Computed values

compound  space group  theory  near-Fermi-level density of states (DOS, window half-width ≈ 0.2 eV) [states/eV per atom]
NbW3CN3  P3m1, no. 156  DFT-PBE  0.383